First-principles data

| Crystal | Space group | Case | Method | Result |
|---|---|---|---|---|
| SrNi2Si2 | I4/mmm | - | DFT-r2SCAN | a-axis length 4.056 angstrom; lattice constant c 10.20 angstrom; theoretical density 5.173 g/cm^3; average distance from each atom to its closest neighbor 2.479 angstrom |
| Rh₈Ge | I4/mmm | under biaxial strain of -1.5% in the (110) plane | DFT-r2SCAN | a-axis length 8.085 angstrom; lattice constant c 3.760 angstrom; theoretical density 12.11 g/cm^3; average distance from each atom to its closest neighbor 2.634 angstrom; minimum distance from Ge to its nearest neighbors 2.620 angstrom; first-shell Ge bond distance (max.) 2.731 angstrom |